First-principles data

According to DFT-r2SCAN, PdAuAl2 (P4/mmm) has an interband ε2 (3 eV) of 10 and an interband ε2 (5 eV) of 4.8. At the r²SCAN+rVV10 level, Y4InAsTe2 (P2/m) shows an interband ε2 (3 eV) of 8.9 and an interband ε2 (5 eV) of 8.4. At the DFT-r2SCAN level, Y3CBi (Pm-3m) shows an interband ε2 (0.5 eV) of 14, an interband ε2 (0.75 eV) of 14, an interband ε2 (1 eV) of 17, an interband ε2 (1.25 eV) of 21, an interband ε2 (1.5 eV) of 14 and an interband ε2 (2 eV) of 6.4. According to DFT-r2SCAN, Rh2PtZn4 (I4/mmm) has an interband ε2 (3 eV) of 10 and an interband ε2 (5 eV) of 5.5.